Calculations on MoF6 adsorbed on a full inhibitor layer of trimethoxy(propyl)silane (bound by Si(nPr)(OMe)3 → SiC5H13O2* + CH2O* + ½ H2; 2.0 per nm²) on bare W(110) (1.48 nm² cell) with r2SCAN+rVV10 (remark: not checked against measurements; the adsorbed precursor is ionized, so this holds only at about one per cell) yield a non-dissociative adsorption energy (negative if bound) of -2.29 eV. Calculations on (diisopropylamino)silane adsorbed on a full inhibitor layer of aniline (bound by aniline → C6H6N* + ½ H2; 5.4 per nm²), less one molecule per cell, on pristine Cu(111) (1.48 nm² cell) with rev-vdW-DF2//r2SCAN+rVV10 (remark: not checked against measurements) yield a non-dissociative adsorption energy (negative if bound) of -0.37 eV.